First-principles data

Task: estimate the ωB97M-V//PBE0-D3(BJ) result for the gas-phase reaction Y(NiPr2)3 → YH(NiPr2)2 + iPrN=CMe2 (remark: not checked against measurements; the saddle lies below the separated products).
Answer: Δ‡H at 298 K (one step) 92.0 kJ/mol, Gibbs free energy of activation at 298 K and 1 bar (one step) 95 kJ/mol, Gibbs free energy of activation at 500 K and 1 bar (one step) 95 kJ/mol and Gibbs free energy of activation at 700 K and 1 bar (one step) 95 kJ/mol